an N vacancy with added O near the interface of Si$_{3}$N$_{4}$ on the polar faces of Al$_{0.25}$Ga$_{0.75}$N (d = 1.2 Å into a-Si$_{3}$N$_{4}$ from the metal-polar (0001) Al$_{0.25}$Ga$_{0.75}$N interface (#1)) was studied in HSE06 (remark: one site in one model; not checked against measurements), where its ΔE$_{rxn}$ for passivation at E$_{F}$ = (E$_{C}$ + E$_{V}$)/2 of Al$_{0.25}$Ga$_{0.75}$N (molecular O$_{2}$ reservoir, negative = exothermic) equals -5.98 eV and its passivation reaction energy (negative if exothermic) from H2O, releasing H2 (Fermi level at mid-gap of Al0.25Ga0.75N) equals -3.37 eV.